- copper in No. 225, pair of substitutional manganese (replacing copper) and interstitial carbon atoms, periodic simulation cell of 108 sites: PBEsol on rescaled r2SCAN geometries (remark: not checked against measurements; only an order of magnitude, with no vibrational entropy) common logarithm of the equilibrium pair formation constant at 100 °C (pairs over the product of unbound solutes, each normalised per host atom, at infinite dilution) 10.4, common logarithm of the equilibrium pair formation constant at 400 °C (pairs over the product of unbound solutes, each normalised per host atom, at infinite dilution) 6.1